Simulation summary

## bare (10-10) surface of AlN, ordered monolayer of the alcohol C10H5F17O (R-OH → RO* + H*, R = 1H,1H,2H,2H-perfluorodecyl, H* on a surface anion), molecular coverage 3.24 nm⁻², 1 per periodic cell
optB88-vdW on rev-vdW-DF2 geometries results
remark: this kind of calculation missed its lab check; such changes were mostly too negative
vacuum level shift ΔE_vac on coating, excluding band bending: 1.71 eV

## uncoated wurtzite-phase ZnO (10-10), ordered monolayer of the carboxylic acid C8H8O2 (R-COOH → RCOO* + H*, R = benzyl, H* on a surface anion), molecular coverage 2.39 nm⁻², 2 per periodic cell
r2SCAN+rVV10 on rev-vdW-DF2 geometries results
remark: this kind of calculation missed its lab check; such changes were mostly too negative
vacuum level shift ΔE_vac on coating, excluding band bending: -1.12 eV

## 4H-SiC(0001), with one OH on each top Si atom, ordered monolayer of the silanetriol C12H25F3O3Si (O-H* + R-Si(OH)3 → O-Si(OH)2R* + H2O, R = 12,12,12-trifluorododecyl), 4.88 molecules per nm², 2 per cell
optB88-vdW on rev-vdW-DF2 geometries results
remark: this kind of calculation missed its lab check; on the hexagonally stacked one of this polytype's two terraces; such changes were mostly too negative; the silanes aren't cross-linked; the uncoated slab has two close forms, which differ in work function
vacuum level shift ΔE_vac on coating, excluding band bending: 2.66 eV

## bare Au(111), ordered monolayer of the phosphonic acid C7H9O3P (R-PO(OH)2 → RPO3H* + ½ H2, R = benzyl), 3.43 molecules per nm², 1 per cell
rev-vdW-DF2 results
remark: this kind of calculation missed its lab check; such changes were mostly too negative; without the herringbone reconstruction
work function difference (coated minus uncoated): -0.81 eV

## bare Ni(111) surface, ordered monolayer of the carboxylic acid C7H5F9O2 (R-COOH → RCOO* + ½ H2, R = 1H,1H,2H,2H-perfluorohexyl), molecular coverage 2.75 nm⁻², 1 per periodic cell
r2SCAN+rVV10 on rev-vdW-DF2 geometries results
remark: this kind of calculation missed its lab check; such changes were mostly too negative
work function difference (coated minus uncoated): -0.43 eV

## bare (110) surface of RuAl, ordered monolayer of the alcohol C8H18O (R-OH → RO* + ½ H2, R = octyl), molecular coverage 3.19 nm⁻², 2 per periodic cell
rev-vdW-DF2 results
remark: this kind of calculation missed its lab check; r2SCAN+rVV10's magnetism here may be an artefact; such changes were mostly too negative
work function difference (coated minus uncoated): -1.53 eV

## bare W(110) surface, ordered monolayer of the carboxylic acid C13H23F3O2 (R-COOH → RCOO* + ½ H2, R = 12,12,12-trifluorododecyl), molecular coverage 3.54 nm⁻², 1 per periodic cell
optB88-vdW on rev-vdW-DF2 geometries results
remark: this kind of calculation missed its lab check; such changes were mostly too negative; noisy by about 0.05 eV; a carboxylate has bent over, and binds through its carbon too
work function difference (coated minus uncoated): -0.16 eV

## bare NiAl(110), ordered monolayer of the thiol C12H26S (R-SH → RS* + ½ H2, R = dodecyl), 3.46 molecules per nm², 2 per cell
BEEF-vdW on rev-vdW-DF2 geometries results
remark: this kind of calculation missed its lab check; such changes were mostly too negative
work function difference (coated minus uncoated): -0.99 eV

## bare Cu(100) surface, ordered monolayer of C6H6O (R-OH → RO* + ½ H2, R = phenyl), molecular coverage 5.26 nm⁻², 2 per periodic cell
rev-vdW-DF2 results
remark: this kind of calculation missed its lab check; such changes were mostly too negative
work function difference (coated minus uncoated): -0.55 eV

## adsorbate-free anatase TiO2(101), ordered monolayer of the thiol C7H8S (R-SH → RS* + H*, R = benzyl, H* on a surface anion), molecular coverage 2.58 nm⁻², 1 per periodic cell
rev-vdW-DF2 results
remark: this kind of calculation missed its lab check; such changes were mostly too negative; protons moved, so the layer isn't quite the equation's product
vacuum level shift ΔE_vac on coating, excluding band bending: -1.15 eV

## bare Co(0001), ordered monolayer of the phosphonic acid C12H11O3P (R-PO(OH)2 → RPO3H* + ½ H2, R = biphenyl-4-yl), 3.81 molecules per nm², 2 per cell
rev-vdW-DF2 results
remark: this kind of calculation missed its lab check; such changes were mostly too negative
work function difference (coated minus uncoated): -2.36 eV

## bare (110) surface of RuO2, ordered monolayer of the amine C12H27N (R-NH2 → RNH2*, R = dodecyl), molecular coverage 5.1 nm⁻², 2 per periodic cell
optB88-vdW on rev-vdW-DF2 geometries results
remark: this kind of calculation missed its lab check; r2SCAN+rVV10's magnetism here may be an artefact; such changes were mostly too negative; noisy by about 0.05 eV; not every molecule is bonded to the surface; without spin, though the layer may be magnetic
work function difference (coated minus uncoated): -1.47 eV

## bare tetragonal SrTiO3(001), SrO-ended, ordered monolayer of C6H6O (R-OH → RO* + H*, R = phenyl, H* on a surface anion), 3.3 molecules per nm², 1 per cell
rev-vdW-DF2 results
remark: this kind of calculation missed its lab check; such changes were mostly too negative
vacuum level shift ΔE_vac on coating, excluding band bending: 2.12 eV

## bare Al(111), ordered monolayer of the alcohol C12H26O (R-OH → RO* + ½ H2, R = dodecyl), 4.15 molecules per nm², 2 per cell
rev-vdW-DF2 results
remark: this kind of calculation missed its lab check; such changes were mostly too negative; a thicker slab binds a little more weakly
work function difference (coated minus uncoated): -0.84 eV

## bare Pd(111) surface, ordered monolayer of the phosphonic acid C18H39O3P (R-PO(OH)2 → RPO3H* + ½ H2, R = octadecyl), molecular coverage 5.09 nm⁻², 1 per periodic cell
optB88-vdW on rev-vdW-DF2 geometries results
remark: this kind of calculation missed its lab check; r2SCAN+rVV10's magnetism here may be an artefact; such changes were mostly too negative; noisy by about 0.05 eV
work function difference (coated minus uncoated): -1.65 eV

## bare Rh(111) surface, ordered monolayer of the alcohol C18H38O (R-OH → RO* + ½ H2, R = octadecyl), molecular coverage 4.02 nm⁻², 1 per periodic cell
rev-vdW-DF2 results
remark: this kind of calculation missed its lab check; such changes were mostly too negative
work function difference (coated minus uncoated): -2.04 eV